DFT results

DFT-r2SCAN predicts that Br bound to the C vacancy in TaC [Fm3̄m] (Br next to 6 Ta and 12 C) (remark: rough, from a coarse k-mesh) has a defect relaxation volume of 15.7 Å³.

PBEsol (partly with r2SCAN force constants) + T-matrix and Boltzmann transport gives a cobalt dopant on a gallium site (Co(Ga)) in ZnInGaO₄ [R3m] (ordered model, neutral, 2 unpaired electrons, 1e20 defects/cm³) (remark: the same calculation in r2SCAN missed its lab check; leaves out scattering by the defect's spin or reorientation; the real, disordered material conducts heat much less well) an average phonon-defect scattering rate at 1.5 THz due to force-constant changes only of 0.16 ns⁻¹.

r2SCAN ΔSCF gives an O atom (of a hydroxyl; neighbours Ga at 1.89 Å (which has 4 O), Zn at 2.01 Å (4 O), Zn at 2.25 Å (4 O); H at 1.011 Å; 1.01 Å from the defect) at interstitial H (charge +1; as a hydroxyl; nearest metals Ga at 2.3 Å, Zn at 2.4 Å, Zn at 2.5 Å, Ga at 2.7 Å and Ga at 2.8 Å) in amorphous Ga-Zn mixed oxide with a molar Ga-to-Zn ratio of 1:1 (remark: a learned potential made the glass; without the cell's charged background, about 0.2 eV higher per unit of positive charge) an O 1s binding energy relative to the average for oxygen in the defect-free film of 1.50 eV.

DFT-HSE06 gives Re on Zn's site in wurtzite ZnO [P63mc] (charge +2, spin 3/2, about Cs symmetry, nucleus: O with 1 Re at 1.98 Å and 3 Zn at 1.99 to 2.09 Å, 1.98 Å from the atom with the most spin, mean of 2 alike) an isotropic hyperfine interaction with the oxygen-17 nucleus of -14.2 MHz, an anisotropic part b of the ¹⁷O hyperfine interaction (A∥ = a_iso + 2b) of 4.73 MHz, an eQV_zz/h at the ¹⁷O nucleus of -3.24 MHz, a nuclear quadrupole coupling asymmetry η of 0.53, a Voronoi spin population of the atom of 0.145 electrons and a net s-electron spin within the atom's projector augmented-wave sphere of 0.005 electrons.

RPBE on r2SCAN geometries gives one impact of a neutral 25 eV He atom on reconstructed, unterminated β-Si₃N₄(0001) slab (incident along the normal, on a line that passes 1.78 Å from N 0.8 Å below the top and 0.46 Å from Si 1.9 Å below the top, slab at 0 K, at the moment of the greatest force on the projectile) (remark: not checked against measurements; the pseudopotentials make the closest collision's repulsion too low; one trajectory, not a mean) a potential energy with respect to the substrate at rest and the projectile at infinite separation of 16.91 eV.

ωB97M-V/SMD//B3LYP-D4 predicts that the first transition state in the aqueous oxidation of the Si-Ge bond of SiH(OH)2-GeH3 (a cluster model of SiGe) by H2O2 with NH3 (3 further explicit waters, etchant at 1 mol/L, its parts already together, multistep oxidation; at this point: Si-O forms and H transfer) has a Si-Ge Wiberg bond order (bond to the leaving group) of 0.90, a central Si atomic charge (IAO) of 1.24 e, an IAO atomic charge on the departing Ge atom of 0.15 e and a forming-bond Si–O Wiberg index of 0.26.

detailed balance with unit sticking on rev-vdW-DF2 gives Al(N(CH₃)₂)(C₂H₅)₂ adsorbed on Al-terminated D0₂₃-ZrAl₃(110) (remark: this method missed its lab check on binding energies; some starts fell apart, so it may be short-lived) a log10 k_des (s⁻¹) at 200 °C of -2.3, a log10 k_des (s⁻¹) at 300 °C of 1.5 and a log10 k_des (s⁻¹) at 400 °C of 4.2.

transition-state theory with Eckart tunneling on PW6B95-D3(BJ)//ωB97X-D3(BJ) gives Ti(NH₂)Br₃ + NH₃ → Ti(NH₂)₂Br₂ + HBr (gas-phase protonolysis) (remark: the same calculation in ωB97M-V missed its lab check on rates) a log10(k_∞/cm³ molecule⁻¹ s⁻¹) at 100 °C of -22.8, a log10(k_∞/cm³ molecule⁻¹ s⁻¹) at 200 °C of -20.9, a log10(k_∞/cm³ molecule⁻¹ s⁻¹) at 300 °C of -19.7 and a log10(k_∞/cm³ molecule⁻¹ s⁻¹) at 400 °C of -18.8.

PBE0-D3(BJ)//ωB97X-D3(BJ) gives the gas-phase ion-pair formation e⁻ + PdCl2(tmeda) → PdCl(tmeda)⁺ + Cl⁻ + e⁻ (tmeda: tetramethylethylenediamine) (remark: not checked against measurements) an E_th (thermochemical, 0 K) of 6.10 eV.

TASK on r2SCAN geometries predicts that InSb (F-43m) with Cd replacing 6.25% of the In atoms (9.0×10²⁰ cm⁻³) (periodic array of neutral dopants, at the undoped r2SCAN+rVV10 lattice, no spin-orbit coupling) (remark: not checked against measurements) has a number of free holes per dopant atom of 1.

optB88-vdW//rev-vdW-DF2 predicts that the loss of one H atom from adsorbed SiH₂F₂ to the Si/Ti-terminated Ti₅Si₃(0001) surface, leaving SiHF₂* and H* (remark: not checked against measurements; the program warned about an electronic state) has a reaction energy with each species adsorbed separately of -0.85 eV.

HSE06 on r2SCAN geometries gives diamond-structure Si (Fd-3m) in which S replaces 1.56% of the atoms (N_S = 7.7×10²⁰ cm⁻³) (periodic array of neutral dopants, at the undoped r2SCAN lattice, no spin-orbit coupling) (remark: not checked against measurements; its carriers are neither clearly free nor bound) a shift of the valence band maximum on doping, referenced to the host atomic cores of -0.093 eV, a remaining spectral weight at the top of the valence band of 96 % and a sulfur character of the valence band edge of 1.5 %.

r2SCAN with HSE06 band edges predicts that an interstitial tantalum atom (Taᵢ) in InAl₃P₄ [P4̄3m] (an ordered alloy, in the growth that favours it most, with chemical potentials relative to the elements of -1.29 eV for Ta) (remark: a lower state may be missing; not checked against measurements) has a formation energy in the +2 charge state with the Fermi level at the valence band maximum of 2.47 eV, a formation energy in the +1 charge state with the Fermi level at the valence band maximum of 3.73 eV, a formation energy in the 0 charge state with the Fermi level at the valence band maximum of 5.53 eV, a formation energy in the -1 charge state with the Fermi level at the valence band maximum of 7.83 eV and a defect formation energy E^f for a mid-gap Fermi level of 4.87 eV.

DFT-r2SCAN predicts that an unsupported 1.18-nm-thick nanosheet with (111) faces, made of Mo [Im3̄m] (13 atomic layers, with 5.8 H atoms/nm² adsorbed in an ordered layer on the top face) (remark: this method missed its lab check on elements' work functions) has a mean work function φ (upper and lower surfaces) of 4.03 eV.

PBEsol on HSE06 geometries gives a vanadium dopant on a germanium site in rutile GeO₂ [P4₂/mnm] (charge -1, spin 1, about D2h symmetry, nucleus: V with 6 O at 1.97 Å, part of the defect and with the most spin) (remark: transition-metal guests' couplings missed their lab check; the orbital term is left out, and may be large) an isotropic part of the ⁵¹V A tensor of -104 MHz and a ⁵¹V anisotropic hyperfine coupling constant b (A_∥ = A_iso + 2b) of 34.4 MHz.

DFT-PBEsol predicts that the band of the O-H stretch of weakly hydrogen-bonded OH bonded to two Al (the higher in wavenumber of 2 such; one mode per cell) at the reacting site after the step O-SiMe3* + Al2Me6 → O-Al2Me5* + SiMe4 (earlier: SiMe3(NMe2) binds at O-H and loses NMe2 as HNMe2) on surface-hydroxylated α-Al₂O₃(0001) with bridge-bonded OH at an areal density of 15.3 nm⁻² (1.4 nm² cell) (remark: not checked against measurements; the product may have lower forms; rough, from few k-points) has an IR intensity per cell summed over both in-plane directions of 8.2 km/mol.

harmonic transition-state theory on optB88-vdW//rev-vdW-DF2 gives the reaction CH3NCH2* → CH3NCH* + H* on Al/Ru-terminated RuAl(110) (remark: the same calculation in rev-vdW-DF2 missed its lab check on barriers) a common logarithm of the rate constant of the back reaction in s⁻¹ per site, at 300 °C and unit coverages of 7.3 and a log10 of the reaction probability per gas-surface collision at 300 °C of 0.0.

transition-state theory with Eckart tunneling on ωB97M-V//ωB97X-D3(BJ) predicts that the gas-phase abstraction Mo(PhMe)2 + OH → Mo(cyclo[C(CH2)CHCHCHCHCH])(PhMe) + H2O (remark: not checked against measurements; in ωB97M-V at 300 °C it's limited by collisions, so only an upper bound; overstated, as the saddle lies below the reactants) has a common logarithm of the limiting high-pressure reaction probability per collision at 100 °C of 0.0, a common logarithm of the limiting high-pressure reaction probability per collision at 200 °C of 0.0, a common logarithm of the limiting high-pressure reaction probability per collision at 300 °C of 0.0 and a common logarithm of the limiting high-pressure reaction probability per collision at 400 °C of 0.0.

DFT-r2SCAN gives a rhodium dopant on a calcium site (Rh(Ca)) in fluorite CaF₂ (remark: the spin is unsure) an unpaired-electron count n_unp at a net charge of -3 of 0.0, an unpaired-electron count n_unp at a net charge of -5 of 0.0, a Rh site-projected magnetic moment inside the PAW augmentation sphere, defect charge +2 of 0.78 μ_B, a Rh site-projected magnetic moment inside the PAW augmentation sphere, defect charge 0 of 2.63 μ_B, a Rh site-projected magnetic moment inside the PAW augmentation sphere, defect charge -1 of 1.87 μ_B and a Rh site-projected magnetic moment inside the PAW augmentation sphere, defect charge -2 of 1.10 μ_B.

PBEsol (partly with r2SCAN force constants) + T-matrix gives Rh on Ge's site in zinc-blende GeSi [F-43m] (ordered model, neutral, 1 unpaired electron) (remark: not checked against measurements; leaves out scattering by the defect's spin or reorientation; rough, as its electronic state depends on the k-points; the real, disordered material conducts heat much less well) a lowest resonant phonon-scattering frequency, sharp or broad, from the scattering phase shifts of 1.6 THz.

r2SCAN ΔSCF on r2SCAN+rVV10 geometries predicts that a C atom (in C2H6Al; bonded to 3 H and Al; C-Al 1.95 Å) of the adsorbed product of the step AlMe3 → AlMe2* + Me* on bare GaAs(110) (coverage 0.74 per nm²) (remark: its lab check passed, but had no case like this; the product may have lower forms) has an E_B(C 1s) (adsorbate-free surface E_vac = 0, calibrated to one experimental line) of 288.31 eV.

PBEsol + Landauer transport gives P solute at the Σ13(320)[001] symmetric tilt grain boundary of fcc Cu (substituting for Cu, 4.34 solute atoms per nm²) (remark: the same calculation in r2SCAN missed its lab check on pure metals' clean boundaries; the solute changed the boundary's structure; may not be converged) a solute-induced increase in specific grain boundary resistance of 0.395 fΩ m², a resistance-area product of 0.511 fΩ m², a ⟨R⟩, average electron reflection probability of 37.4 % and a ballistic Landauer conductance per unit area of 0.7316 ×10¹⁵ S/m².

r2SCAN+rVV10 predicts that the reaction Si-C + H2S → Si-SH + H-C of one molecule with one Si-C bond in silicon oxycarbide (amorphous, 9 at% C, 0 at% H, model formula Si₄₂C₁₀O₆₄) (at one 1.93 Å bond picked as typical, with the attacked Si bonded to 2 O and 2 C, and the leaving C to 4 Si at angles of 108°, 111° and 127° to the bond, at the transition state) (remark: the glass is a bond-switching model) has an attacked-Si Bader charge of 2.85 e, a leaving C Bader charge of -2.62 e, an AIM charge on the sulfur atom from the reactant molecule of 0.05 e and a Bader charge of the transferred hydrogen of -0.06 e.

harmonic transition-state theory on RPBE//rev-vdW-DF2 predicts that the dissociation of adsorbed CHOH into adsorbed HCO and H on Mo/Si-terminated tetragonal MoSi₂(110) has a log10(k_f/s⁻¹) at 200 °C of 9.4, a log10(k_f/s⁻¹) at 300 °C of 10.0, a log10(k_f/s⁻¹) at 400 °C of 10.5 and a common logarithm of the rate constant of the back reaction in s⁻¹ per site, at 300 °C and unit coverages of 1.5.